{"compound": "oxygen vacancy close to the interface between amorphous SiO2 and (-201) β-Ga2O3", "system": "site 6.1 Å inside β-Ga2O3, measured from interface 2, coordinated by 4 Ga", "method": "HISS", "remark": "one site in one model; a metastable level in HSE06; the same calculation in HSE06 missed its lab check", "transition level above valence band of β-Ga2O3 (+1/0) [eV]": 3.30}
{"compound": "an O vacancy with 2 N in place of 2 O beside it near the interface of amorphous Al2O3 on β-Ga2O3(-201)", "system": "1.1 Å into the β-Ga2O3 from interface 1", "method": "HISS", "remark": "one site in one model; the defect moves or rebonds away from this site; includes a wider rearrangement of the stack; a broken-symmetry spin state; the same calculation in HSE06 missed its lab check", "transition level above valence band of β-Ga2O3 (+2/+1) [eV]": 2.75}